{"compound": "hydrogenated amorphous SiCN with 39 atomic percent hydrogen (simulated as Si36N22C28H54)", "system": "reaction Si-C + HCl → Si-Cl + H-C of one molecule with one Si-C bond, at one 1.91 Å bond picked as typical, with the attacked Si bonded to 1 N and 3 C, and the leaving C to 4 Si at angles of 99°, 102° and 108° to the bond", "method": "PBE0-D3(BJ) on r2SCAN+rVV10 geometries", "remark": "the glass is a bond-switching model; the molecule splits at another bond first", "calculated gap of the cell at Γ (in the product) [eV]": 5.47}
{"compound": "InGaZnO4 in a low-density amorphous state at 5.53 g/cm³", "system": "O atom (bonded to 2 Ga and 1 Zn; 2.46 Å from the defect) at an O vacancy holding one H (charge -1; as H on metal; the missing O was bonded to 2 In and 1 Ga; nearest metals In at 1.4 Å, In at 2.1 Å, Ga at 2.7 Å, Ga at 3.2 Å and Zn at 3.2 Å)", "method": "DFT (r2SCAN)", "remark": "such values missed their lab check; a learned potential made the glass; it may ionize in a larger cell; metals trap two of the electrons, and in HSE06 such forms are almost never as stable as charge +1", "quadrupole coupling C_Q of ¹⁷O [MHz]": -3.93, "field-gradient asymmetry η": 0.79}
{"compound": "hexagonal GaN (P63mc) with Sn substituting for 2.78% of the Ga atoms (1.2×10²¹ cm⁻³)", "system": "periodic array of neutral dopants, at the undoped r2SCAN lattice, no spin-orbit coupling", "method": "DFT (r2SCAN)", "remark": "the same calculation in HSE06 missed its lab check", "optical effective mass along c (undoped host with as many electrons in rigid bands) [m_e]": 0.429, "optical effective mass perpendicular to c (undoped host with as many electrons in rigid bands) [m_e]": 0.482}
{"compound": "polar orthorhombic (Pca21) ZrO2 with Ca on 3.12% of the cation sites, compensating vacancies on 1.56% of the O sites and uncompensated vacancies on 1.56% of the O sites", "system": "stress-free, one quasi-random Zr31CaO62 cell, uniform polarization reversal with oxygen crossing the cation planes, through Pbcm", "method": "DFT-LDA", "remark": "not checked against measurements", "switching barrier [meV per formula unit]": 125.2, "energy of the reversed state relative to the start, with the dopants left in place [meV per formula unit]": 8.0, "spontaneous polarization (half the charge switched along c) [μC/cm²]": 65.4}
{"compound": "β-Si3N4(0001) with surface densities of 6.0 nm⁻² for NH2 and 6.0 nm⁻² for NH", "system": "band of the symmetric N-H stretch of hydrogen-bonded NH2 bonded to Si (the higher in wavenumber of 2 such; 2 modes per cell) at the reacting site after the step N-MoF5* + N2H4 → N-MoF4(NHNH2)* + HF (earlier: MoF6 binds at N-H and loses F as HF; one surface proton had also moved), 1.5 nm² cell", "method": "DFT (PBEsol)", "remark": "not checked against measurements; the product may have lower forms", "infrared intensity (per cell, field normal to the surface) [km/mol]": 16}
{"compound": "InN (indium nitride)", "system": "Ru substituting for In", "method": "r2SCAN with HSE06 band edges", "remark": "a further charge may be stable; this method missed its lab check", "highest stable charge [e]": 3}
{"compound": "S vacancy near the interface between amorphous HfO2 and monolayer MoS2, HfO2 on top", "system": "1.5 Å into the monolayer MoS2 from interface 2, at a site bonded to 3 Mo", "method": "r2SCAN+rVV10", "remark": "one site in one model; shallow levels aren't counted; a broken-symmetry spin state", "stable charge with the Fermi level at the VBM of monolayer MoS2 [e]": 0.00, "stable charge with the Fermi level at the CBM of monolayer MoS2 [e]": -1}
{"compound": "amorphous MoO3 with 4.1 OH/nm² (model of the native oxide on Mo)", "system": "MoO2Cl2 adsorbed on a full inhibitor layer of 3-hexyne (bound by hexyne + H* → C6H11*; 2.7 per nm²), 1.46 nm² cell", "method": "optB88-vdW//r2SCAN+rVV10", "remark": "not checked against measurements; one patch of a glass that a learned potential made", "molecular adsorption energy (negative if bound) [eV]": -0.78}
{"compound": "B at the coincidence interface of Rh(111) with N-terminated wurtzite AlN(000-1)", "system": "one solute atom per 0.75 nm², matched at 4:3 surface cells, rotated by 30°, AlN strained by -0.1% and -0.1%", "method": "RPBE", "remark": "the same calculation in r2SCAN missed its lab check; an idealized interface, with no sites tried inside the AlN; includes a transfer of charge that parted faces wouldn't have", "Rice-Wang change in the work of separation per solute atom (negative if embrittling) (solute on the AlN fracture surface) [eV]": -2.78}
{"compound": "gas-phase reaction Al(CH3CH(CH3)O)(CH3)2 + SiH(NH2)3 → AlH(CH3CH(CH3)O)(CH3) + Si(CH3)(NH2)3", "system": "second reactant: a molecular model of a hydride on nitride; surface modeled: silicon nitride", "method": "r2SCAN-D4//ωB97X-D3(BJ)", "remark": "not checked against measurements; another of the model's groups binds in the highest saddle, which may lie too low", "activation enthalpy at 298 K (from separated reactants, singlet path) [kJ/mol]": 31.3}
{"compound": "electron-induced loss of a singly charged fluorine cation from gas-phase C5F10O leaving neutral CF3C(O)C(CF3)2 and 2 free electrons", "system": "parent molecule: perfluoro(3-methyl-2-butanone)", "method": "B2GP-PLYP-D3(BJ)//ωB97X-D3(BJ)", "remark": "this method's mean absolute error is over its lab check's limit", "thermochemical threshold energy at 0 K [eV]": 21.76}
{"compound": "non-crystalline In–Ga–Zn oxide with [In]:[Ga]:[Zn] = 2:1:1", "system": "O atom (bonded to 3 In and 1 Zn; to 2 In and 1 Zn without the defect; 3.75 Å from the defect) at an O vacancy holding one H (charge -1; as H on metal; the missing O was bonded to 1 Ga and 2 Zn; nearest metals Zn at 1.6 Å, Ga at 1.6 Å, Zn at 2.2 Å, Zn at 2.6 Å and In at 3.3 Å)", "method": "LAK on r2SCAN geometries", "remark": "such values missed their lab check; a learned potential made the glass; the structure isn't a minimum in HSE06; it may ionize in a larger cell; metals trap two of the electrons, and in HSE06 such forms are almost never as stable as charge +1", "quadrupole coupling C_Q of ¹⁷O [MHz]": -0.79}